Calculated properties

Q: What does DFT (r2SCAN) give for Li2BaCaP2 (P-3m1)?
A: The distance to the next valence band is 0.18 eV.

Task: estimate the DFT (r2SCAN) result for CsScSnF6 (P3, #143).
Answer: distance to the next valence band 1.94 eV

Q: What does DFT (r2SCAN) give for beta-boron oxide?
A: The distance to the next valence band is 0.00 eV.

Task: estimate the r2SCAN+rVV10 result for C22H10Br2F4 (P-1, #2).
Answer: distance to the next valence band 0.76 eV